Task: estimate the r2SCAN+rVV10 with HSE06 band edges result for cubic Rb2Te (110) on top of tetragonal CuInSe2 (110).
Answer: valence offset (film less substrate) -0.717 eV and conduction offset (film less substrate) 1.06 eV